DFT results

CN on Co(0001), surface cell area 0.85 nm² | rev-vdW-DF2 (remark: not checked against measurements) | mean formation energy per adsorbate (1.2 per nm², against CH4(g), NH3(g) and H2(g)) 1.88 eV | mean formation energy per adsorbate (2.4 per nm², against CH4(g), NH3(g) and H2(g)) 1.89 eV | mean formation energy per adsorbate (3.5 per nm², against CH4(g), NH3(g) and H2(g)) 1.90 eV | mean formation energy per adsorbate (4.7 per nm², against CH4(g), NH3(g) and H2(g)) 1.95 eV | mean formation energy per adsorbate (8.2 per nm², against CH4(g), NH3(g) and H2(g)) 2.36 eV | mean formation energy per adsorbate (9.4 per nm², against CH4(g), NH3(g) and H2(g)) 2.54 eV
CH₃O* on Hf/N-terminated HfN(100), surface cell area 1.03 nm² | r2SCAN+rVV10//rev-vdW-DF2 (remark: not checked against measurements; lies above a mixture of thinner and denser layers in rev-vdW-DF2; the program warned about an electronic state) | mean formation energy per adsorbate (2.9 per nm², against CH4(g), H2O(g) and H2(g)) -0.96 eV | mean formation energy per adsorbate (3.9 per nm², against CH4(g), H2O(g) and H2(g)) -0.96 eV | mean formation energy per adsorbate (5.8 per nm², against CH4(g), H2O(g) and H2(g)) -0.98 eV
Si-terminated NiSi₂(111) with an adlayer of NH, surface cell area 1.15 nm² | rev-vdW-DF2 (remark: not checked against measurements; lies above a mixture of thinner and denser layers in rev-vdW-DF2) | mean formation energy per adsorbate (3.5 per nm², against NH3(g) and H2(g)) 0.27 eV
an adlayer of atomic Cl on Al/Ni-terminated NiAl(110), 0.94 nm² cell | RPBE//rev-vdW-DF2 (remark: not checked against measurements; lies above a mixture of thinner and denser layers in rev-vdW-DF2) | mean formation energy per adsorbate (3.2 per nm², against Cl2(g)) -1.51 eV | mean formation energy per adsorbate (4.3 per nm², against Cl2(g)) -1.52 eV | mean formation energy per adsorbate (5.3 per nm², against Cl2(g)) -1.56 eV | mean formation energy per adsorbate (7.5 per nm², against Cl2(g)) -1.55 eV
CH₃O on Rh(111), surface cell area 1.01 nm² | RPBE//rev-vdW-DF2 | mean formation energy per adsorbate (7.9 per nm², against CH4(g), H2O(g) and H2(g)) 2.00 eV | mean formation energy per adsorbate (8.9 per nm², against CH4(g), H2O(g) and H2(g)) 2.17 eV | mean formation energy per adsorbate (9.9 per nm², against CH4(g), H2O(g) and H2(g)) 2.45 eV
an adlayer of BH on Ru(0001), 1.02 nm² cell | RPBE//rev-vdW-DF2 (remark: lies above a mixture of thinner and denser layers in rev-vdW-DF2) | mean formation energy per adsorbate (3.9 per nm², against BH3(g) and H2(g)) -1.56 eV | mean formation energy per adsorbate (9.8 per nm², against BH3(g) and H2(g)) -1.57 eV
OH on Mo(321), surface cell area 1.11 nm² | r2SCAN+rVV10//rev-vdW-DF2 | mean formation energy per adsorbate (12.6 per nm², against H2O(g) and H2(g)) -1.52 eV | mean formation energy per adsorbate (14.4 per nm², against H2O(g) and H2(g)) -1.47 eV
acetylacetonate (acac) adlayer on Ni/Si-terminated NiSi(111), 1.16 nm² cell, acac: acetylacetonate | r2SCAN+rVV10//rev-vdW-DF2 (remark: not checked against measurements; a wider cell binds a lone adsorbate more strongly) | mean formation energy per adsorbate (0.9 per nm², against CH4(g), H2O(g) and H2(g)) 3.64 eV
adlayer of Me-amd on Ni-terminated δ-Ni2Si(100) (axes b < a < c), 1.05 nm² cell, Me-amd: N,N'-dimethylacetamidinate | RPBE//rev-vdW-DF2 (remark: not checked against measurements) | mean formation energy per adsorbate (1.0 per nm², against CH4(g), NH3(g) and H2(g)) 4.87 eV | mean formation energy per adsorbate (1.9 per nm², against CH4(g), NH3(g) and H2(g)) 4.97 eV | mean formation energy per adsorbate (2.9 per nm², against CH4(g), NH3(g) and H2(g)) 5.08 eV | mean formation energy per adsorbate (3.8 per nm², against CH4(g), NH3(g) and H2(g)) 5.60 eV
F/C54-TiSi₂(111) adlayer system with atomic F on the Si termination, surface cell area 1.36 nm² | RPBE//rev-vdW-DF2 (remark: not checked against measurements; the surface itself rearranges) | mean formation energy per adsorbate (4.4 per nm², against F2(g)) -3.68 eV | mean formation energy per adsorbate (6.6 per nm², against F2(g)) -3.66 eV | mean formation energy per adsorbate (8.8 per nm², against F2(g)) -3.66 eV
layer of Me-amd* on Cu(111), 0.9 nm² cell, Me-amd: N,N'-dimethylacetamidinate | RPBE//rev-vdW-DF2 (remark: not checked against measurements) | mean formation energy per adsorbate (1.1 per nm², against CH4(g), NH3(g) and H2(g)) 5.76 eV | mean formation energy per adsorbate (2.2 per nm², against CH4(g), NH3(g) and H2(g)) 5.83 eV | mean formation energy per adsorbate (3.3 per nm², against CH4(g), NH3(g) and H2(g)) 6.35 eV | mean formation energy per adsorbate (4.4 per nm², against CH4(g), NH3(g) and H2(g)) 7.40 eV
OH* on Co/Si-terminated CoSi₂(110), surface cell area 1.21 nm² | r2SCAN+rVV10//rev-vdW-DF2 (remark: not checked against measurements) | mean formation energy per adsorbate (0.8 per nm², against H2O(g) and H2(g)) -1.12 eV | mean formation energy per adsorbate (3.3 per nm², against H2O(g) and H2(g)) -1.14 eV | mean formation energy per adsorbate (8.2 per nm², against H2O(g) and H2(g)) -1.09 eV | mean formation energy per adsorbate (13.2 per nm², against H2O(g) and H2(g)) -1.01 eV
adsorbed layer of Ru atoms on Al-terminated RuAl(100), surface cell area 1.07 nm² | rev-vdW-DF2 (remark: not checked against measurements; lies above a mixture of thinner and denser layers in rev-vdW-DF2) | mean formation energy per adsorbate (3.7 per nm², against Ru(s)) 1.25 eV | mean formation energy per adsorbate (5.6 per nm², against Ru(s)) 1.16 eV | mean formation energy per adsorbate (7.4 per nm², against Ru(s)) 1.08 eV | mean formation energy per adsorbate (9.3 per nm², against Ru(s)) 0.98 eV | mean formation energy per adsorbate (14.9 per nm², against Ru(s)) 0.72 eV | mean formation energy per adsorbate (18.6 per nm², against Ru(s)) 0.60 eV
adlayer of Me-amd on Si-terminated MnP-type RhSi(011) (axes b < a < c), 1.58 nm² cell, Me-amd: N,N'-dimethylacetamidinate | optB88-vdW//rev-vdW-DF2 (remark: not checked against measurements) | mean formation energy per adsorbate (0.6 per nm², against CH4(g), NH3(g) and H2(g)) 2.45 eV | mean formation energy per adsorbate (1.3 per nm², against CH4(g), NH3(g) and H2(g)) 2.50 eV | mean formation energy per adsorbate (1.9 per nm², against CH4(g), NH3(g) and H2(g)) 2.55 eV | mean formation energy per adsorbate (2.5 per nm², against CH4(g), NH3(g) and H2(g)) 2.64 eV | mean formation energy per adsorbate (3.2 per nm², against CH4(g), NH3(g) and H2(g)) 2.74 eV | mean formation energy per adsorbate (3.8 per nm², against CH4(g), NH3(g) and H2(g)) 3.00 eV
Si-terminated Mo₅Si₃(110) with an adlayer of CHC, surface cell area 1.01 nm² | RPBE//rev-vdW-DF2 (remark: not checked against measurements; the surface itself rearranges; at best metastable in rev-vdW-DF2; a forced packing, past saturation) | mean formation energy per adsorbate (12.9 per nm², against CH4(g) and H2(g)) 4.78 eV
an adlayer of atomic C on Ru/Si-terminated CsCl-type RuSi(110), 0.97 nm² cell | optB88-vdW//rev-vdW-DF2 (remark: not checked against measurements; the surface itself rearranges; lies above a mixture of thinner and denser layers in rev-vdW-DF2) | mean formation energy per adsorbate (6.2 per nm², against CH4(g) and H2(g)) 2.59 eV | mean formation energy per adsorbate (8.2 per nm², against CH4(g) and H2(g)) 2.61 eV | mean formation energy per adsorbate (10.3 per nm², against CH4(g) and H2(g)) 2.63 eV | mean formation energy per adsorbate (12.3 per nm², against CH4(g) and H2(g)) 2.63 eV
OH adlayer on the Si-terminated TiSi(210) surface (b < c < a), surface cell area 0.97 nm² | optB88-vdW//rev-vdW-DF2 (remark: not checked against measurements; the surface itself rearranges; lies above a mixture of thinner and denser layers in rev-vdW-DF2) | mean formation energy per adsorbate (14.4 per nm², against H2O(g) and H2(g)) -0.94 eV
adsorption layer of NH on the (101̄1) facet of hexagonal MoSi₂ with silicon termination, surface cell area 1.07 nm² | rev-vdW-DF2 (remark: not checked against measurements; the surface itself rearranges; at best metastable in rev-vdW-DF2) | mean formation energy per adsorbate (18.7 per nm², against NH3(g) and H2(g)) -0.16 eV
an adlayer of CH3CH(CH3)O on Si/Ti-terminated Ti5Si3(0001), 1.44 nm² cell | optB88-vdW//rev-vdW-DF2 (remark: not checked against measurements; the program warned about an electronic state) | mean formation energy per adsorbate (0.7 per nm², against CH4(g), H2O(g) and H2(g)) -0.81 eV | mean formation energy per adsorbate (1.4 per nm², against CH4(g), H2O(g) and H2(g)) -0.78 eV
an adlayer of CH on Al-terminated Al3Ta(110), 1.4 nm² cell | optB88-vdW//rev-vdW-DF2 (remark: not checked against measurements; the surface itself rearranges) | mean formation energy per adsorbate (8.6 per nm², against CH4(g) and H2(g)) 1.59 eV | mean formation energy per adsorbate (9.3 per nm², against CH4(g) and H2(g)) 1.62 eV | mean formation energy per adsorbate (10.0 per nm², against CH4(g) and H2(g)) 1.66 eV
iodine adatom layer on (010)-oriented ScSi with Sc/Si surface termination (axes chosen so that c < a < b), surface cell area 1.16 nm² | optB88-vdW//rev-vdW-DF2 (remark: not checked against measurements; the program warned about an electronic state) | mean formation energy per adsorbate (0.9 per nm², against I2(g)) -2.80 eV | mean formation energy per adsorbate (1.7 per nm², against I2(g)) -2.76 eV | mean formation energy per adsorbate (2.6 per nm², against I2(g)) -2.72 eV | mean formation energy per adsorbate (3.4 per nm², against I2(g)) -2.69 eV | mean formation energy per adsorbate (4.3 per nm², against I2(g)) -2.60 eV | mean formation energy per adsorbate (5.2 per nm², against I2(g)) -2.52 eV
CH₃C* on Al/Ir-terminated IrAl(110), surface cell area 1.02 nm² | r2SCAN+rVV10//rev-vdW-DF2 (remark: not checked against measurements) | mean formation energy per adsorbate (1.0 per nm², against CH4(g) and H2(g)) 1.77 eV | mean formation energy per adsorbate (2.0 per nm², against CH4(g) and H2(g)) 1.85 eV | mean formation energy per adsorbate (2.9 per nm², against CH4(g) and H2(g)) 1.93 eV | mean formation energy per adsorbate (4.9 per nm², against CH4(g) and H2(g)) 2.22 eV | mean formation energy per adsorbate (5.9 per nm², against CH4(g) and H2(g)) 2.30 eV | mean formation energy per adsorbate (7.8 per nm², against CH4(g) and H2(g)) 2.41 eV
adsorbed layer of Ta atoms on Si-terminated TaSi₂(101̄2), surface cell area 1.53 nm² | rev-vdW-DF2 (remark: not checked against measurements; lies above a mixture of thinner and denser layers in rev-vdW-DF2) | mean formation energy per adsorbate (2.0 per nm², against Ta(s)) 0.78 eV
an adlayer of atomic Si on Si-terminated PtSi(011) (axes b < a < c), 1.58 nm² cell | optB88-vdW//rev-vdW-DF2 (remark: not checked against measurements; lies above a mixture of thinner and denser layers in rev-vdW-DF2) | mean formation energy per adsorbate (2.5 per nm², against SiH4(g) and H2(g)) -0.02 eV | mean formation energy per adsorbate (5.1 per nm², against SiH4(g) and H2(g)) -0.01 eV